{"formula": "monoclinic NaNbB2O6", "sg": "Cc", "xc": "DFT (r2SCAN)", "ρ [g/cm3]": 2.87, "energy relative to competing phases [meV/atom]": 41, "E_coh [eV atom⁻¹]": 6.33}
{"formula": "tetragonal TaReSi3", "sg": "P4/nmm", "xc": "DFT (r2SCAN)", "ρ [g/cm3]": 10.77, "E_coh [eV atom⁻¹]": 6.16, "total density of states (TDOS) at EF [per eV per atom]": 0.283}
{"formula": "orthorhombic LaIn2", "sg": "Imma", "xc": "r2SCAN+rVV10", "ρ [g/cm3]": 7.29, "energy relative to competing phases [meV/atom]": -19, "E_coh [eV atom⁻¹]": 3.85, "total density of states (TDOS) at EF [per eV per atom]": 0.43}
{"formula": "orthorhombic PrYPd2", "sg": "Pmmn", "xc": "DFT (r2SCAN)", "ρ [g/cm3]": 7.79, "energy relative to competing phases [meV/atom]": 6, "total density of states (TDOS) at EF [per eV per atom]": 0.62}